Computed values

We ran SevenNet-l3i5 (machine-learned potential) on MgSc6HfO12 (#5) ((001) biaxial strain, ε = -1.5%) and found that its strain-induced change in total energy is 3.236 meV/atom and its mean in-plane stress (negative in compression) is -2.333 GPa. We ran GGA-PBEsol on ordered Ta0.25Nb0.75P (#47) and found that its density of states N(E) averaged over approximately EF ± 0.2 eV is 0.689 states/eV per atom. We ran PET-MAD-S 1.6+D3(BJ) (machine-learned potential) on Hf3ZrS6Se2 (#6) ((001) biaxial strain, ε = +3%) and found that its strain-induced change in total energy is 18.69 meV/atom and its mean in-plane stress (negative in compression) is 4.153 GPa. When CdHgSeTe (I-4m2) is calculated with GGA-PBE, the a is 9.107 Å, the c is 12.90 Å, the ρ_calc is 6.452 g cm⁻³, the average nearest-neighbor distance is 2.749 Å and the shortest Hg nearest-neighbor distance is 2.745 Å.